Calculated properties

| compound | symmetry | system | functional | remark | specific surface energy [J/m^2] |
|---|---|---|---|---|---|
| BaSrTe2 | P4/mmm | (110) surface, 10.2 Å film | HSE | - | 0.27 |
| Sc3GeN | P4/mbm | (100) surface, 6.1 Å film | r²SCAN | - | 1.41 |
| NaO2Br | P21/c | (010) slab, 17.0 Å thick film | r2SCAN+SOC | doubtful: it includes the strain energy of another functional's geometry | 0.18 |
| RuY2Ca | P4/mmm | (110) slab, 4.8 Å thick film | GGA-PBEsol | - | 0.92 |
| Sr8Ag | I4/mmm | (001) surface, 6.6 Å film | r²SCAN | - | 0.38 |
| AlAu4Mg2Sr | R-3m | (10-10) slab, 5.2 Å thick film | r²SCAN | - | 0.87 |
| InPdU | P-62m | (10-10) slab, 6.2 Å thick film | r2SCAN+SOC | doubtful: it includes the strain energy of another functional's geometry | 1.30 |
| Y2RhPd | Fm-3m | (110) surface, 4.8 Å film | mBEEF | doubtful: it includes the strain energy of another functional's geometry | 1.01 |
| HfFeB4 | Cmmm | (010) surface, 9.0 Å film | r²SCAN | - | 2.97 |
| AlMn | P4/mmm | (101) slab, 6.4 Å thick film | HISS | doubtful: it includes the strain energy of another functional's geometry | 1.04 |
| AuNiPd2 | R-3m | (10-10) slab, 7.9 Å thick film | MACE-MPA-0 (machine-learned potential) | - | 1.30 |
| IrCoGe4 | P4/mmm | (101) surface, 10.0 Å film | MACE-MPA-0 (machine-learned potential) | - | 0.91 |
| ZrPd5In4 | P4/mmm | (101) surface, 9.8 Å film | PET-MAD-S 1.6 (machine-learned potential) | - | 1.36 |
| InMg2NaSe4 | I-42m | (100) slab, 6.2 Å thick film | HSE | - | 0.56 |
| Ba2BiSbO6 | C2/m | (010) surface, 12.0 Å film | DFT-LDA | doubtful: it includes the strain energy of another functional's geometry | 1.14 |
| Mo4W2Ta2Ti | C2/m | (100) slab, 6.4 Å thick film | PET-OMAD-S (machine-learned potential) | - | 3.29 |
| Zn4Rh5Si | P4/mmm | (101) slab, 11.6 Å thick film | HSE | doubtful: it includes the strain energy of another functional's geometry | 2.09 |
| PdV | P4/nmm | (001) slab, 11.9 Å thick film | DFT-LDA | doubtful: it includes the strain energy of another functional's geometry | 2.20 |
| ordered Mg2PdGa0.5Al0.5 | P-6m2 | (11-20) slab, 10.9 Å thick film | GGA-PBEsol | - | 1.22 |
| Hg2CdTe3 | I-4m2 | (100) slab, 4.6 Å thick film | HSE | doubtful: it includes the strain energy of another functional's geometry | 0.12 |
| Fe4B3 | C2/c | (001) slab, 11.1 Å thick film | r²SCAN | doubtful: it includes the strain energy of another functional's geometry | 3.41 |
| Ga2Ru | Fddd | (001) slab, 13.0 Å thick film | r2SCAN+D3(BJ)-ATM | - | 2.03 |
| MgIn2Po4 | I-42m | (101) surface, 11.4 Å film | PET-MAD-S 1.6 (machine-learned potential) | - | 0.33 |
| MgNb2Ir3 | P4/mmm | (110) surface, 4.1 Å film | HSE03 | doubtful: it includes the strain energy of another functional's geometry | 2.16 |
| Ga4ZnMn5 | P4/mmm | (101) slab, 7.9 Å thick film | DFT-LDA | doubtful: it includes the strain energy of another functional's geometry | 2.42 |
| Sn4AuPd6Cu | P-3m1 | (10-10) slab, 11.7 Å thick film | rev-vdW-DF2 | doubtful: it includes the strain energy of another functional's geometry | 0.96 |
| TaSiC2 | Cm | (010) surface, 4.9 Å film | PET-OMat-S (machine-learned potential) | - | 1.76 |
| Ca4AlSn3 | I4/mcm | (101) surface, 10.6 Å film | PET-OMat-S (machine-learned potential) | - | 0.68 |
| CdS | R3m | (11-20) surface, 4.1 Å film | r²SCAN | - | 0.39 |
| GeO2 | Pnma | (100) slab, 7.2 Å thick film | GGA-PBEsol | - | 1.13 |
| Mo2Zn | P-3m1 | (10-10) surface, 7.7 Å film | HSE | doubtful: it includes the strain energy of another functional's geometry | 3.23 |
| VCoGe | Pnma | (100) surface, 6.0 Å film | GGA-PBEsol | - | 2.13 |